r2SCAN predicts that the Sc-Ir-Sn compound ScIr2Sn2 (Pmmn, #59) has a Sn 5p orbital occupancy per atom of 2.7 and a band center ε_5p − EF of occupied Sn states of -3.81 eV.

r2SCAN gives the copper mercury aluminum sulfide CuHg2AlS4 (I-4, #82) a distance to the convex hull of 16 meV per atom, a cohesive energy per atom of 3.12 eV per atom, a crystallographic density Dx of 5.90 g/cm3 and a formation energy with SOC of -0.596 eV per atom.

r2SCAN+rVV10 gives Sb4Se3S3 (Pmc21, #26) an average Bader volume per Sb atom of 22.8 Å³, an average Bader volume per Se atom of 28.8 Å³ and an average Bader volume per S atom of 27.2 Å³.

r2SCAN predicts that BaSiF6 (R-3m, #166) has an incompressibility of 62 GPa.

r2SCAN+rVV10 shifted to the HSE06 gap gives CeAs2O6F2 (P-3m1) a lowest photon energy with direct absorption coefficient α_dir ≥ 1 μm⁻¹ of 3.77 eV, a computed optical absorption onset relative to Eg of 0.21 eV, a lowest photon energy with direct absorption coefficient α_dir ≥ 10 μm⁻¹ of 3.93 eV, a coefficient of direct absorption for 589 nm light of 0.00 per μm and an ideal solar cell efficiency for a 0.5 μm thick absorber with direct absorption only of 0.3 %.

HSE06 predicts that PbBiO2At (I4mm, #107) has a computed direct band gap of 2.39 eV, a computed energy gap including spin-orbit interaction of 1.00 eV and a computed Eg^dir (with SOC) of 1.06 eV.

r2SCAN+U predicts that SrLa2Co3O9 (C2/c) has an unsigned quadrupole coupling constant (QCC) of La of 25.2 MHz and a frequency of the uppermost La NQR line of 5.32 MHz.

r2SCAN predicts that the Hf-Ti-W compound HfTiW4 (F-43m, #216) has a ⟨q_Bader⟩(Hf) of 1.54 e, a ⟨q_Bader⟩(Ti) of 1.42 e and a ⟨q_Bader⟩(W) of -0.74 e.